First-principles data

compound; symmetry; method; remark; result
fcc Ni (100)/cubic BaO (100) interface; -; r2SCAN+rVV10; this method failed a lab check: work of separation; work of separation W_sep 1.03 J/m^2
TiN/GaAs (100) Schottky junction; -; r2SCAN; -; interface energy E_int 1.59 J/m^2
KTa0.25Sb0.75O3/KTaO3 heterojunction, coherently strained to (001)-oriented KTa0.25Sb0.75O3; -; a dielectric-dependent hybrid + spin-orbit coupling; this method failed a lab check: barrier for electrons; conduction band offset of KTaO3 with respect to KTa0.25Sb0.75O3 0.935 eV
GaBa3O5; I4/mcm; r2SCAN; -; mean atomic volume 17.2 Å^3/atom
monolayer MoSeTe stacked on monolayer MgAl2S4; -; r2SCAN+rVV10 with HSE06 band edges; this method failed a lab check: barrier for holes; valence band offset of MgAl2S4 with respect to MoSeTe -0.972 eV
Fm-3m Pb(110) on I4/mcm Zr2Si(211); -; r2SCAN+rVV10; -; "work of separation W_sep 1.93 J/m^2; shortest interatomic distance across the interface 2.83 Å; contact potential difference -0.162 eV"
cubic VN (100)/hexagonal C (0001) interface; -; r2SCAN+rVV10; -; "work of separation W_sep 0.511 J/m^2; shortest interatomic distance across the interface 3.28 Å; contact potential difference -0.605 eV"
cubic SrN2O6 (110)/cubic Si (110) interface, coincidence cell 2; -; r2SCAN+rVV10; -; "work of separation W_sep 1.06 J/m^2; shortest interatomic distance across the interface 1.59 Å; interface dipole barrier -0.991 eV"
hexagonal WS2 (0001)/cubic RbH (100) interface; -; r2SCAN+rVV10; -; "work of separation W_sep 0.246 J/m^2; shortest interatomic distance across the interface 3.43 Å; interface dipole barrier 0.893 eV"
Ti3AlC2; P63/mmc; r2SCAN; -; total magnetic moment per atom 0.00 μB per atom
monolayer WS2 stacked on monolayer MoTe2; -; HSE06 with r2SCAN's spin-orbit shift; -; "calculated energy gap of MoTe2 1.37 eV; calculated energy gap of WS2 2.04 eV"
I4/mcm Hf2Ge(101) on P-3m1 MgAl2C2(10-11); -; r2SCAN+rVV10 with HSE06 band edges; this method failed a lab check: a barrier's change between two metals on one substrate; "barrier height Φ_Bn 1.33 eV; barrier height Φ_Bp 1.20 eV"